orthorhombic ScSi (110) surface (Cmcm), outer planes as cut: Si/Si/Sc/Sc at depths of 0.0/0.6/1.6/2.7 Å, axes: 4.0 × 9.9 × 3.7 Å
functional: r²SCAN+rVV10//rev-vdW-DF2
remark: not checked against measurements
work function: 5.04 eV

cubic Cu (Fm-3m), cleavage fracture on a (111) plane decorated with Ti_Cu substitutional defects, 1 Ti per 4 primitive in-plane unit cells (planar density 4.52 × 10¹⁴ cm⁻²), electrically neutral cell, cleaved between layers initially 2.06 Å apart, Ti on the relaxed fracture surface
functional: DFT (r2SCAN)
work function (of the face with Ti): 3.99 eV